Calculated properties

| crystal | case | method | remark | ∫(ρ↑ − ρ↓) dV over the atom's Voronoi cell [electrons] |
|---|---|---|---|---|
| beta-Si3N4 | Si on the N site complexed with a Ti atom occupying a Si lattice site (Si_N–Ti_Si), charge +2, spin 3/2, on the N site with 3 Si at a mean 1.74 Å, about Cs symmetry, nucleus: Si with 4 N at 1.72 to 1.79 Å, 3.5 Å from the atom with the most spin, mean of 2 alike | r2SCAN on HSE06 geometries | the ground state is unsure | 0.004 |